First-principles data

[ωB97M-V/SMD//B3LYP-D4 with 12 explicit outer waters] the aqueous equilibrium [In(H2O)6]³⁺ + C4H13N3 ⇌ [In(C4H13N3)(H2O)3]³⁺ + 3 H2O, ligand, in any protonation state: diethylenetriamine (remark: this method missed its lab check; the method's mean absolute error on like measurements is 1.8 log units): log10 of the binding constant at 25 °C = 15.3, standard Gibbs energy of reaction at 25 °C = -87.4 kJ/mol
[PBEsol at r2SCAN's lattice] monoclinic HfO₂ (space group P2₁/c), P dopant on a Hf site, charge +1, C1 symmetry, local vibrational mode: the 3rd highest of 4, mainly a stretch of O-P (remark: its lab check passed, but had no case like this): harmonic wavenumber = 924 cm-1
[HSE06 (partly with r2SCAN force constants) + T-matrix and Boltzmann transport] rutile SnO2 (space group P42/mnm), Sc on Sn's site, charge -1, no free-carrier scattering, averaged over directions (remark: the same calculation in r2SCAN missed its lab check on dopants that give free carriers; the defect's scattering is probably a little low): lattice thermal conductivity at 300 K (1e17 defects/cm³) = 47.7 W/(m K), lattice thermal conductivity at 300 K (1e18 defects/cm³) = 47.7 W/(m K), lattice thermal conductivity at 300 K (1e19 defects/cm³) = 47.1 W/(m K), lattice thermal conductivity at 300 K (1e20 defects/cm³) = 42.5 W/(m K), lattice thermal conductivity at 300 K (1e21 defects/cm³) = 26.7 W/(m K)
[r2SCAN+rVV10] a 3-atom Nb cluster on W(110), lowest form found, unreacted with the surface (remark: this method missed its lab check): binding energy per atom against isolated adatoms (positive if bound) = 0.34 eV, energy to detach one atom as an isolated adatom = 0.64 eV, energy per atom relative to the bulk metal = 0.09 eV, binding energy per atom against free atoms (positive if bound) = 6.67 eV